Calculated properties

Crystal & Space group & System & Method & Average outward relaxation of the first-neighbor shell around the defect [angstrom] & Maximum change in position of a host atom [angstrom] \\
\hline
B2 TiRu & Pm-3m & neutral Ti-on-Ru antisite, 32-atom cell & DFT-r2SCAN & 0.034 & 0.034 \\
C15 CaAl2 & Fd-3m, No. 227 & Al_{Ca} (q = 0), 24-atom cell & DFT-r2SCAN & -0.025 & 0.111 \\
cubic ZrN & - & V_{Zr} (q = 0), 32-atom cell & DFT-r2SCAN & 0.071 & 0.071 \\
TiAgAl2 & P4/mmm, No. 123 & V_{Ag} (q = 0), 32-atom cell & DFT-r2SCAN & -0.049 & 0.052 \\
ScRuP & P-62m, No. 189 & V_{Sc} (q = 0), 27-atom cell & DFT-PBEsol & -0.011 & 0.270 \\
InGaAlP3 & Imm2, No. 44 & V_{P} (q = 0) (next to 2 Al and 2 Ga), 30-atom cell & DFT-PBE & -0.139 & 0.268 \\
WMoS2Te2 & P-6m2, No. 187 & V_{Te} (q = 0), 24-atom cell & PBE+D3(BJ) & -0.092 & 0.128 \\
CoNi2Si6 & Immm & neutral Ni vacancy, 36-atom cell & DFT-PBEsol & -0.111 & 0.127 \\